Simulation summary

r2SCAN gives BaAsTeO6 (P312) a formation enthalpy of -1.64 eV atom⁻¹.

r2SCAN gives lithiowodginite (LiTa3O8) an energy separation between the two highest valence bands of 0.01 eV.

r2SCAN gives RbYbP4O12 (P21/c) a P 3p PDOS per atom integrated over occupied states of 1.1, a VBM-referenced center of mass of the occupied P 3p partial DOS of -5.67 eV, an O 2p PDOS per atom integrated over occupied states of 5.0 and a VBM-referenced center of mass of the occupied O 2p partial DOS of -2.90 eV.

r2SCAN+rVV10 gives TaSeS (R3m) a Re(ε) at 633 nm of 9.6 and an ε_2 at 633 nm of 3.9.

r2SCAN gives rhombohedral Li3SrOsN3 (lithium strontium osmium nitride) (R-3, #148) an electric field gradient V_zz at Li of -0.10 ×10²¹ V/m², a Li-site field-gradient asymmetry parameter of 0.93, an absolute value of the nuclear quadrupole coupling constant of lithium of 0.097 MHz, a highest ν_NQR(Li) of 0.055 MHz, an electric field gradient V_zz at Sr of -6.96 ×10²¹ V/m² and a Sr-site field-gradient asymmetry parameter of 0.04.

r2SCAN+SOC predicts that triclinic CaAl2B28 (calcium aluminum boride) (P1, #1) has a hole-band spin splitting of 0.00 meV and a SOC-induced conduction-band spin splitting of 0.00 meV.

r2SCAN gives rhombohedral TlAgO2 (thallium silver oxide) (R-3m, #166) an interband ε_2 at 3 eV of 2.2 and an interband ε_2 at 5 eV of 7.8.

r2SCAN predicts that rhombohedral YRhH6 (yttrium rhodium hydride) (R-3m, #166) has a nearest-neighbour Rh–H distance of 1.63 angstrom and a nearest-neighbour Y–H distance of 2.44 angstrom.